Task: estimate the HSE06+D3 result for Sb₂SeTe₂ (R3m).
Answer: density 6.61 g/cm³